crystal & space group & theory & result \\
\hline
MgZn3Al & P2_1/m, No. 11 & r²SCAN & ratio of absorption cross-section to particle volume for a small sphere suspended in water at wavelengths of 400 to 700 nm 5.6 μm²/μm³; ratio of absorption cross-section to particle volume for a small sphere suspended in water at wavelengths of 700 to 1350 nm 2.2 μm²/μm³ \\
TiFeNiSn & F-43m, No. 216 & r²SCAN & ⟨q_Bader⟩(Ti) 1.29 e; ⟨q_Bader⟩(Fe) -0.45 e; ⟨q_Bader⟩(Ni) -0.70 e; ⟨q_Bader⟩(Sn) -0.14 e \\
Zr2TiSnO8 & P2 & r²SCAN & shortest Ti–O distance 1.87 Å; shortest Zr–O distance 2.01 Å; shortest Sn–O distance 2.03 Å \\
HfNiPdZn & F-43m, No. 216 & r²SCAN & N_5d(EF) of Hf in states/(eV·Hf atom) 0.80; N_3d(EF) of Ni in states/(eV·Ni atom) 0.57; N_4d(EF) of Pd in states/(eV·Pd atom) 0.22; N_3d(EF) of Zn in states/(eV·Zn atom) 0.009 \\